Computed values

Formula  Space group  Case  Functional  Result
TiOBrF  Cmcm  (010) surface  r2SCAN+rVV10  surface energy σ 0.1 J m⁻²
InRbCsSb2  Pnma  -  r2SCAN+rVV10  ρ 4.55 g cm⁻³; cohesive energy (E_coh) 2.53 eV/atom